Simulation summary

At the rev-vdW-DF2 level, MoO2Cl2 adsorbed on Mo(110) precovered with 7.1 CO per nm² (1.12 nm² cell) (remark: it may split as it lands) shows a net atoms-in-molecules (AIM) charge of the adsorbate of -2.04 e, an adsorption-induced work function change of -0.29 eV and a highest harmonic wavenumber of the adsorbate of 529 1/cm. At the rev-vdW-DF2 level, SiH3SiHSiH3 adsorbed on Si-terminated CoSi2(111) precovered with 0.7 iPr-dad per nm² (1.49 nm² cell, iPr-dad: 1,4-diisopropyl-1,4-diazabutadiene) (remark: a pose with a barely broken bond is lower; an adsorbed state may be short-lived) shows a net atoms-in-molecules (AIM) charge of the adsorbate of -0.09 e, an adsorption-induced work function change of 0.26 eV and a highest harmonic wavenumber of the adsorbate of 2131 1/cm. At the rev-vdW-DF2 level, CH3O adsorbed on Rh(111) with an F precoverage of 9.9 nm⁻² (lateral cell area: 1.01 nm²) shows a net atoms-in-molecules (AIM) charge of the adsorbate of -0.19 e, an adsorption-induced work function change of -0.69 eV and a highest harmonic wavenumber of the adsorbate of 3056 1/cm. At the rev-vdW-DF2 level, atomic I coadsorbed with a pre-existing Ni adlayer (15.6 atoms nm⁻²) on Si-terminated NiSi2(111) (lateral cell area: 1.15 nm²) shows a net atoms-in-molecules (AIM) charge of the adsorbate of -0.23 e, an adsorption-induced work function change of -0.06 eV and a highest harmonic wavenumber of the adsorbate of 102 1/cm. According to rev-vdW-DF2, NH3 on Ir(111) + 2.5 Me-amd/nm² precoverage (1.61 nm² cell, Me-amd: N,N'-dimethylacetamidinate) has a net atoms-in-molecules (AIM) charge of the adsorbate of 0.17 e, an adsorption-induced work function change of -0.22 eV and a highest harmonic wavenumber of the adsorbate of 3425 1/cm. According to r2SCAN+rVV10, SiMe3Cl adsorbed on InP(100)-(2×2), ending in P dimers with one H each (non-dissociative adsorption, θ = 0.72 nm⁻²) has a net QTAIM charge of the adsorbate of -0.02 e and a change in vacuum level on adsorption of -0.55 eV. According to r2SCAN+rVV10, Hf(NMe2)4 adsorbed on a free monolayer of MoSe2 (non-dissociative adsorption, θ = 0.66 nm⁻²) has a net QTAIM charge of the adsorbate of 0.01 e and a change in vacuum level on adsorption of -0.19 eV. At the rev-vdW-DF2 level, CH3 on the N(CH3)2-modified Al3Ti(110) slab (aluminum termination, initial N(CH3)2 surface density 3.6 per nm²) (lateral cell area: 1.4 nm²) shows a net atoms-in-molecules (AIM) charge of the adsorbate of -0.74 e, an adsorption-induced work function change of 0.12 eV and a highest harmonic wavenumber of the adsorbate of 2995 1/cm.